| Crystal | Symmetry | Method | Result |
|---|---|---|---|
| CrH3Rb | P63/mmc | r2SCAN+rVV10 | net magnetic moment 0.00 μB per atom |
| Mn2Ni2Al | I4/mmm | r2SCAN meta-GGA | volume 12.4 Å³ per atom |